rhombohedral ordered In0.2Ga0.6Al0.2N [R3m] was studied in PBEsol, where its volume equals 12.0 Å³ per atom.
Within PET-MAD-S 1.6 (machine-learned potential), rhombohedral Pb4SnS4Se [R-3m] (biaxially strained by +2% in the (0001) plane) is found to have a volume of 27.4 Å³ per atom.